Formula & Symmetry & Case & Method & Remark & Result \\
\hline
SrCuMnGe2 & F222 & F222 order & PBEsol+DMFT & not the ground state & largest lasting magnetic moment of any d shell in the paramagnetic regime 2.881 μB; maximum equal-time d-shell moment 3.198 μB \\
beta-indium monoselenide & - & uniaxial [0001] strain of -1% & PET-MAD-S 1.6+D3(BJ) (machine-learned potential) & - & mean atomic volume 29 Å3/atom \\
Pt3Ni3Mg2 & Pmmm & same cell size and shape as Pt3Ni3Zn2 & r2SCAN & - & magnetization M 0.3 Bohr magnetons per atom \\
NaLi2CrO4 & I-42m & - & r2SCAN & - & magnetization M 0.1 Bohr magnetons per atom \\